First-principles data

[PBEsol] PtTa5 [Cmmm, no. 65]: ΔHf = -0.24 eV per atom
[PBEsol] SnZrO4 [Pmma, no. 51]: ΔHf = -2.59 eV per atom
[AM05] lanthanum lutetium oxide [P3m1, no. 156] (remark: doubtful: it includes the strain energy of another functional's geometry): ΔHf = -3.47 eV per atom
[r2SCAN+D3(BJ)] nickel monoselenide [R-3m, no. 166]: ΔHf = -0.30 eV per atom; vs lab value: NiSe (phase not stated): formation enthalpy = -74.893 kJ/mol
[SCAN+rVV10] Hg2Sn4S3Te3 [Pm, no. 6] (remark: doubtful: it includes the strain energy of another functional's geometry): ΔHf = -0.25 eV per atom
[r2SCAN] Sc4Ir2Si [R-3m]: ΔHf = -0.88 eV per atom
[rVV10] Hf2VSe6 [P-31m, no. 162]: ΔHf = -1.02 eV per atom
[SG4] Sn2Y3Ge2 [Cmcm, no. 63]: ΔHf = -0.87 eV per atom
[PBEsol] monoclinic LaTaO4 [P21/c]: ΔHf = -3.28 eV per atom
[r2SCAN] Ir8Nb3Ta [P1, no. 1]: ΔHf = -0.61 eV per atom
[r2SCAN] Pb6Se5Te [C2/m, no. 12]: ΔHf = -0.64 eV per atom
[optPBE-vdW] La2MgBaO5 [Immm, no. 71]: ΔHf = -3.33 eV per atom
[r2SCAN] Ba4ZnCuH12 [Cmmm]: ΔHf = -0.42 eV per atom
[PET-OMat-S+D3(BJ) (machine-learned potential)] Bi2Sb2S2Te3Se [Cm]: ΔHf = -0.24 eV per atom
[MACE-MPA-0 (machine-learned potential)] Ni12PtFeCo4 [P-1, no. 2]: ΔHf = -0.02 eV per atom
[BEEF-vdW] GaAlMg2Te2Se3 [C2/m, no. 12]: ΔHf = -0.73 eV per atom